[r²SCAN on r²SCAN+rVV10 geometries] clean Cu(111) surface, surface Cu atom (bonded to 9 Cu, and to Si of the adsorbate; level with the adsorbate-free surface's top heavy atom) beside the adsorbed product of the step SiH4 → SiH3* + H*, coverage 1.14 per nm² (remark: the product may have lower forms): Cu Bader charge (ground state) = -0.06 e, Cu Bader charge (core-hole state, incl. hole charge) = 0.45 e
[r²SCAN] Cu atom inserted into amorphous TiSi2O6, charge +1, mean over cells (remark: a learned potential made the glass): Bader net charge qB of Cu at the top of the migration barrier = 0.80 e, total magnetic moment at the transition state of migration = 0 μ_B, dNN(Cu) at the migration transition state = 1.97 angstrom, strain energy of the amorphous host at the migration saddle point = 0.73 eV
[r²SCAN] cubic Nb (space group Im-3m), Cu interstitial defect: partial charge on copper from Bader analysis = -1.10 e, local magnetic moment on Cu = 0.0 μ_B, trace of the relaxation volume tensor = 19.3 Å³, shortest Cu-Nb interatomic distance = 2.27 angstrom
[r²SCAN] an extra Cu atom in amorphous SiO2 with one OH group to six Si, charge +1, mean over cells (remark: the glass is a bond-switching model): Bader net charge qB of Cu at the top of the migration barrier = 0.79 e, total magnetic moment at the transition state of migration = 0 μ_B, dNN(Cu) at the migration transition state = 2.07 angstrom, strain energy of the amorphous host at the migration saddle point = 0.71 eV